- PdAcNaO₃ (space group #71): r²SCAN with spin–orbit coupling energy separation of the spin-split valence bands 0.00 meV, spin-splitting coefficient α_VB 0.00 eV Å, magnitude of the conduction-band spin splitting 0.00 meV, conduction band spin splitting parameter α_c 0.00 eV Å
- Sr2Ti3O8 (space group C2/m): r²SCAN with spin–orbit coupling energy separation of the spin-split valence bands 0.00 meV, spin-splitting coefficient α_VB 0.00 eV Å, magnitude of the conduction-band spin splitting 0.00 meV, conduction band spin splitting parameter α_c 0.00 eV Å
- C₁₄H₂₄Si₂ (space group #12): r²SCAN with spin–orbit coupling energy separation of the spin-split valence bands 0.00 meV, spin-splitting coefficient α_VB 0.00 eV Å, magnitude of the conduction-band spin splitting 0.00 meV, conduction band spin splitting parameter α_c 0.00 eV Å
- Mg₃CaGeN₄ (space group #88): r²SCAN with spin–orbit coupling energy separation of the spin-split valence bands 0.00 meV, spin-splitting coefficient α_VB 0.00 eV Å, magnitude of the conduction-band spin splitting 0.00 meV, conduction band spin splitting parameter α_c 0.00 eV Å